tetragonal HfRhPtZn (I$\bar{4}$m2) | r2SCAN | volume 16 Å³ per atom
tetragonal LaPdGa$_{3}$ (I4mm) | SOGGA | volume 19 Å³ per atom
orthorhombic Ti$_{2}$NbAl$_{9}$ (Fmmm) | LDA | density of states within about 0.4 eV of the Fermi level 0.365 states/eV per atom
trigonal In$_{5}$AlN$_{6}$ (P31m) | GW (G0W0 from HSE06) | theoretical band gap 1.3 eV
monoclinic MgNbVO$_{2}$F$_{8}$ (Cm) | LDA | volume 14 Å³ per atom
tetragonal Li$_{2}$BaS$_{2}$ (I4/mmm) | r2SCAN | volume 20 Å³ per atom
hexagonal Be$_{2}$Ta (P6/mmm), on the lattice of Be2Zr | r2SCAN | resistivity times mean free path, ρλ (in the basal plane) 19.31 10⁻¹⁶ Ω m² | resistivity times mean free path, ρλ (along c) 7.792 10⁻¹⁶ Ω m²
tetragonal Zr$_{3}$HfCN$_{3}$ (I4mm) | HSE06 | theoretical band gap 0.0 eV